| Compound | Space group | System | Functional | Remark | Result |
|---|---|---|---|---|---|
| one Zn atom on free-standing monolayer h-BN with a single B vacancy whose 3 rim atoms are replaced by O | - | at the transition state for passing through | r2SCAN+rVV10 | - | distance from the sheet's mid-plane 1.07 Å; Bader charge of Zn 1.13 e; Hirshfeld moment of Zn 0.20 μB; net spin moment 0 μB; shortest Zn-O distance 1.81 Å; deformation energy of the sheet 6.37 eV |
| Mo | Im-3m | freestanding nanowire (growth direction [110], diameter 1.71 nm), 65 atoms per unit cell | DFT (r2SCAN) | - | density of states at the Fermi level 0.688 states/(eV atom) |
| amorphous HfO2 with 6.7 OH per nm² | - | reaction O-H* + Hf(NEtMe)4 → O-Hf(NEtMe)3* + HNEtMe (Hf(NEtMe)4 = tetrakis(ethylmethylamido)hafnium) at a full inhibitor layer of butanethiol (bound by BuSH + OH* → C4H9S* + H2O; 3.3 per nm²), 1.19 nm² cell | HSE06-D3(BJ)//r2SCAN+rVV10 | not checked against measurements; from a constrained structure, not a true saddle; one patch of a glass that a learned potential made | transition-state energy (relative to the separated reactants) 0.62 eV; activation barrier (from the adsorbed state) 1.52 eV; shift of the transition-state energy by the inhibitor (inhibited less uninhibited surface, each at its best site) 2.82 eV |
| Yb-doped m-ZrO2 (P21/c), 18.8 cat% Yb, with 4.69% compensating O vacancies | - | zero external stress, random alloy modelled by one Zr26Yb6O61 SQS | r2SCAN+rVV10 | the monoclinic phase is strongly distorted | density 6.409 g/cm³; effective polar phonon frequency 324 cm-1 |
| ZrO2 (polar orthorhombic Pca2₁) doped with Ni on 9.38% of the cation sublattice and charge-balanced by vacancies on 4.69% of O sites | - | zero external stress, random alloy modelled by one Zr29Ni3O61 SQS | HSE06 on r2SCAN+rVV10 geometries | not checked against measurements | theoretical band gap (counting any defect levels) 4.50 eV |
| gaseous GeMe(NH2) | - | name: amido(methyl)germanium | ωB97M-V without VV10//ωB97X-D3(BJ) | not checked against measurements | mean static electronic polarizability 8.73 Å³ |
| α-cristobalite SiO2(101) with 4.9 Q3 silanols (single Si-OH) per nm² | - | reaction O-Zr(NEtMe)3* + NH3 → O-Zr(NH2)(NEtMe)2* + HNEtMe (co-reactant's ligand exchange; following O-H* + Zr(NEtMe)4 → O-Zr(NEtMe)3* + HNEtMe; the grafted Zr is bonded to one O and one OH of the surface), 1.63 nm² simulation cell | r2SCAN+rVV10 | this method missed its lab check on barriers; a lower path may exist | activation barrier (from the adsorbed state) 0.57 eV; transition-state energy (relative to the separated reactants) -0.24 eV; reverse barrier (from an intermediate) 0.26 eV; overall barrier (largest rise from any state to a later one, desorption included) 1.42 eV |
| ring-opening step cyclo[CCCHCHCH]* → CHCHCHCC* on the Si-terminated NbSi2(10-12) surface | - | - | harmonic transition-state theory on optB88-vdW//rev-vdW-DF2 | the same calculation in rev-vdW-DF2 missed its lab check on barriers | log10 of the backward rate constant in s⁻¹ (300 °C) -1.9 |
| Ga-Zn-O in the amorphous phase (Ga:Zn at. ratio 2:1) | - | O atom (bonded to 3 Ga and 1 Zn; to 3 Ga without the defect; 2.45 Å from the defect) at interstitial H (charge -1; as H on metal; nearest metals Ga at 1.7 Å, Ga at 1.8 Å, Ga at 3.2 Å, Ga at 3.3 Å and Ga at 3.6 Å) | HSE06 on r2SCAN geometries | such values missed their lab check; a learned potential made the glass; usually not the lowest form at this charge; includes a lasting rearrangement of the glass | quadrupole coupling C_Q of ¹⁷O -2.59 MHz |
| splitting of adsorbed SiCl2 into adsorbed SiCl and one chlorine adatom on Si-terminated CoSi2(111) with silicon predeposited at an areal density of 16.1 atoms/nm² | - | periodic surface cell of 1.12 square nanometres | optB88-vdW//rev-vdW-DF2 | not checked against measurements | reaction energy (each species adsorbed separately) -0.18 eV |
| hydrogen-terminated silicon (100) (2×1, one hydrogen per dimer atom) compared to amorphous SiO2 with 4.1 OH groups per square nanometer | - | initial uptake of MoCl5 with no inhibitor, precursor pressure of 10 Pa | transition-state theory on rev-vdW-DF2//r2SCAN+rVV10 (no better than guessing on published processes) | this method missed its lab check on sticking probabilities; first steps on ideal surfaces, not a film's selectivity; one patch of a glass that a learned potential made; the slab has a lower form; this approach missed its lab check on selectivity; uptake on SiO2 may be too low | log10 of the uptake rate on H-terminated Si over that on SiO2 (250 °C) -2.9; log10 of the uptake rate on H-terminated Si over that on SiO2 (400 °C) -2.1; log10 of the uptake rate on H-terminated Si over that on SiO2 (550 °C) -1.6 |
| alpha-Al2O3 | - | silicon substituting for aluminum (Si_Al), defects of charge +1 at 1×10²⁰ cm⁻³, 300 K, single-mode relaxation time approximation, no scattering by free electrons or holes | HSE06 (partly with r2SCAN force constants) + T-matrix and Boltzmann transport | the same calculation in r2SCAN missed its lab check on dopants that give free carriers; the defect's scattering is probably a little low | phonon frequency (below which 50% of the heat is carried) 4.8 THz; phonon mean free path (below which 50% of the heat is carried) 53 nm |
| process RuO2I2(g) + e⁻ → RuO2I(g) + I⁺(g) + 2e⁻ | - | - | ωB97M-V//ωB97X-D3(BJ) | not checked against measurements; includes a large, rough spin-orbit shift | thermochemical threshold energy at 0 K 11.74 eV |
| zircon-type HfSiO4 | - | vacancy–hydrogen complex (V_Hf–H_i), charge -3, atom: O with 1 Si at 1.59 Å and 1 Hf at 2.06 Å, 2.2 Å from the defect | HSE06 ΔSCF on r2SCAN geometries | such values missed their lab check | core-level O 1s binding-energy shift (relative to the perfect crystal) -2.19 eV |
| P at the (11-24)[1-100] symmetric tilt grain boundary in hcp Ru | - | one solute atom per 0.65 nm² | DFT (r2SCAN) | only its sign was checked against measurements; the host has moments that may be an artifact | Rice-Wang change in the work of separation per solute atom (negative if embrittling) (solute at its most stable site on either fracture surface) -1.20 eV; change in the work of separation per area (solute at its most stable site on either fracture surface) -0.30 J/m² |
| gaseous Pt(CO)2(NH3) | - | name: amminedicarbonylplatinum | ωB97X-D3(BJ) | - | Hirshfeld charge on the Pt atom 0.07 e; Hirshfeld charge on each carbonyl ligand -0.13 e; Hirshfeld charge on the ammine ligand 0.20 e |
| anatase TiO2 | I41/amd | Al on Ti's site next to a vacancy of O, charge +2, spin 1/2, about C1 symmetry, nucleus: Ti with 6 O at 1.82 to 2.11 Å, 2.11 Å from the atom with the most spin | PBEsol on HSE06 geometries | the defect's images may have set the spin's place | isotropic ⁴⁷Ti hyperfine coupling a 2.20 MHz; axial ⁴⁷Ti hyperfine coupling b (A∥ = a + 2b) -0.10 MHz; quadrupole coupling eQVzz/h of ⁴⁷Ti 17.7 MHz; net spin on the atom (in its Voronoi cell) -0.018 electrons |
| Heusler LuPd2In | Fm-3m | cell and coordinates from the r²SCAN meta-GGA | DFT (PBEsol) | - | product ρλ of resistivity and mean free path (constant mean free path) 10.1 ×10⁻¹⁶ Ω m² |
| Al2O3/Al0.25Ga0.75N(0001) stack | - | added F atom (bonded to 3 Al at 1.75 to 2.07 Å; 1.1 Å into the amorphous Al2O3 from the interface at the N face (000-1) of Al0.25Ga0.75N) at an O vacancy with added 2 F (charge 0; 1.2 Å into the amorphous Al2O3 from the interface at the N face (000-1) of Al0.25Ga0.75N) in a stack | r2SCAN ΔSCF on HSE06 geometries | atoms' shifts narrowly missed their lab check; one small model of the interface; the glass has partly ordered | core-level F 1s binding energy (from the valence band maximum of Al0.25Ga0.75N, calibrated to one measured line) 685.45 eV |
| β-Ga2O3 (C2/m) with H on 1.67% of the O sites (9.5×10²⁰ cm⁻³) | - | periodic array of neutral dopants, site beside 3 Ga (1 of them tetrahedral), at the undoped r2SCAN lattice, site symmetry m, no spin-orbit coupling | HSE06 on r2SCAN geometries | this method missed its lab check; another form is close in energy, and other methods may prefer it; the Fermi level is uncertain | Fermi level above the valence band edge 5.065 eV; rise of the absorption edge 0.928 eV |
| Ti interstitial inside the layer of free-standing monolayer 2H-WS2 | - | - | r2SCAN+rVV10 | the same atoms are lower as another defect; such values missed their lab check | transition level above valence band (-1/-2) 2.52 eV; transition level below conduction band (-1/-2) -0.55 eV; transition level relative to the vacuum level (-1/-2) -3.43 eV |
| MgO | Fm-3m | sheared along [1-10] on (110), cell otherwise free to relax | DFT (PBEsol) | past the first instability in r2SCAN | true shear stress (at 17.5% shear strain) 13.5 GPa; true shear stress (at 21% shear strain) 14.5 GPa; true shear stress (at 24.5% shear strain) 14.9 GPa; true shear stress (at 28% shear strain) 15.0 GPa; true shear stress (at 31.5% shear strain) 14.6 GPa |
| 12.5 cat.% V-doped tetragonal HfO2 (P42/nmc) with compensating vacancies on 3.12% of cation sites | - | zero external stress, random alloy modelled by one Hf27V4O64 SQS | DFT (PBEsol) | not checked against measurements; the tetragonal cell is distorted, and is tetragonal only on average | mean optical permittivity 5.41 |
| amorphous Si3N4 with areal densities of 4.3 × 10¹⁴ NH2/cm² and 4.3 × 10¹⁴ NH/cm² | - | F atom (bonded to Si of the surface) of reacted SiF4 (split into F3Si (on N) and F (on Si)), adsorbed at a surface density of 0.86 × 10¹⁴ per cm² | PBEsol ΔSCF on r2SCAN+rVV10 geometries | its lab check passed, but had no case like this; one small patch, and a learned potential made the glass; the surface is metastable, as it has a lower form; other products may be lower | core-level F 1s binding energy (from the vacuum level of the adsorbate-free surface, calibrated to one measured line) 689.78 eV |
| process GeH2(CO)(g) + e⁻ → GeH(CO)(g) + H⁺(g) + 2e⁻ | - | - | ωB97M-V//ωB97X-D3(BJ) | not checked against measurements | thermochemical threshold energy at 0 K 16.19 eV |
| the gas-phase dissociation Mg(OMe) → Mg + OCH3 | - | - | CCSD(T)//ωB97X-D3(BJ) | not checked against measurements | bond dissociation energy at 0 K 2.56 eV |
| gas-phase reaction SiH2(NEt2)2 + H2O → SiH2(NEt2)(OH) + HNEt2 | - | - | transition-state theory on r2SCAN-D4//PBE0-D3(BJ) | not checked against measurements; the barrier from the reactants' complex may be much higher | log10 of the rate per molecule in s⁻¹ under 100 Pa of the co-reactant (200 °C) -4.4; log10 of the rate per molecule in s⁻¹ under 100 Pa of the co-reactant (300 °C) -3.4; log10 of the rate per molecule in s⁻¹ under 100 Pa of the co-reactant (400 °C) -2.6 |
| low-density a-InGaZnO4 (ρ = 4.75 g/cm³) | - | Ga atom (neighbours O at 1.80, 1.89 and 1.99 Å; H at 1.59 Å; nearest metal Zn at 3.20 Å; 1.59 Å from the defect) at an O vacancy holding one H (charge -1; as H on metal; the missing O was bonded to 2 In, 1 Ga and 1 Zn; nearest metals Ga at 1.7 Å, Zn at 2.6 Å, In at 2.6 Å, In at 3.0 Å and Zn at 3.4 Å) | DFT (r2SCAN) | such values missed their lab check; a learned potential made the glass; it may ionize in a larger cell; metals trap two of the electrons, and in HSE06 such forms are almost never as stable as charge +1; includes a lasting rearrangement of the glass | quadrupole coupling C_Q of ⁷¹Ga 23.1 MHz; field-gradient asymmetry η 0.68 |
| amorphous In-Ga-Zn-O (In:Ga:Zn = 2:1:2) | - | O atom (bonded to 3 In and 1 Zn; 3.48 Å from the defect) at interstitial H (charge +1; as a hydroxyl; nearest metals In at 2.6 Å, Zn at 2.7 Å, In at 2.7 Å, In at 2.7 Å and In at 2.8 Å) | HSE06 on r2SCAN geometries | such values missed their lab check; a learned potential made the glass | quadrupole coupling C_Q of ¹⁷O -2.72 MHz |
| bare TiN (100) substrate | - | C atom (bonded to 3 H and Si; one of 3 alike) of intact adsorbed SiMe3(OMe), adsorbed at a surface density of 0.86 × 10¹⁴ per cm² | r2SCAN+rVV10 | - | shortest bond length C-H 1.09 Å; longest bond length C-H 1.10 Å; bond length C-Si 1.86 Å; height above the adsorbate-free surface's top heavy atom 2.8 Å |
| extra O atom at an interstitial site near the amorphous HfO2/amorphous InGaZnO4 interface | - | 0.5 Å into the amorphous HfO2 from interface 1, bonded to 1 Hf + 1 O + 1 Zn at charge 0, bonded to 1 Hf + 1 In + 1 Zn at charge -2 | HISS | one site in one model; includes a wider rearrangement of the stack; not converged with the cell's size; its depth differs with its charge; the same calculation in HSE06 missed its lab check | effective correlation energy U (charge -1) -1.34 eV |
| aqueous [In(C2H7NO)(H2O)4]³⁺ | - | octahedral, singlet, ligand bound by 1 alcohol OH and 1 amine N, protonated at coordinated alcohol O; ligand, in any protonation state: ethanolamine | B3LYP-D4/C-PCM with 12 explicit outer waters | a structure keeps a stray imaginary mode | mean bond length from In to the ligand's amine N 2.231 Å; mean bond length from In to the ligand's alcohol OH 2.268 Å; mean bond length from In to water 2.195 Å; number of hydrogen bonds donated to the outer waters 10; number of hydrogen bonds accepted from the outer waters 1 |